monoclinic PtNiSi<sub>2</sub> (Pm, #6), (001) plane strained biaxially by -0.8% by DFT-PBEsol -> DOS near E<sub>F</sub> (about ±0.4 eV) 0.290 states/eV per atom, strain energy per atom 1.602 meV/atom, average in-plane stress (tensile positive) -2.365 GPa
trigonal SnPt<sub>2</sub>S<sub>2</sub>Se<sub>4</sub> (P3m1, #156), +2.4% [1-100] uniaxial strain by TASK (remark: doubtful: the average over energy may be far from the value at the Fermi level itself, and can even change the other way) -> DOS near E<sub>F</sub> (about ±0.2 eV) 0.075 states/eV per atom
monoclinic C<sub>5</sub>H<sub>8</sub>S<sub>3</sub> (C2/c, #15) by HSE06+D3 (remark: doubtful) -> orientationally averaged effective hole mass (harmonic average) 3.465 m₀
tetragonal Be<sub>2</sub>CdZn<sub>2</sub>Se<sub>5</sub> (I-4m2, #119) by r²SCAN0 -> calculated bandgap energy 3.56 eV